First-principles data

compound  method  remark  result
GaAs0.9375Sb0.0625/Ge on MgS0.9375Te0.0625(110)  HSE06 with spin–orbit coupling  -  valence band offset of GaAs0.9375Sb0.0625 with respect to Ge -0.500 eV; calculated E_g(GaAs0.9375Sb0.0625) 1.06 eV; calculated E_g(Ge) 0.573 eV
Im-3m Na(110) on R-3m CuAlO2(01-12)  r²SCAN+rVV10 with HSE06 band edges  this method failed a lab check: a barrier's change between two metals on one substrate  Φ_Bn 0.616 eV; Φ_Bp 2.88 eV